DFT results

At the HSE06 level, NiV₂S₄ in #12 (on the lattice of NiAl2S4) (remark: doubtful: the cells may be in different spin or electronic states, so their differences needn't come from the stated change) shows a magnetic moment of 0.0 Bohr magnetons per atom.
At the TASK level, MnV₅B₈ in #5 shows a magnetic moment of 0.2 Bohr magnetons per atom.
According to HSE06, Fe₃CoSi₄ in #146 (+3.6% biaxial strain in the (0001) plane) has a magnetic moment of 0.6 Bohr magnetons per atom.
According to HSE06, TbPtBi in F-43m has a magnetic moment of 2.0 Bohr magnetons per atom.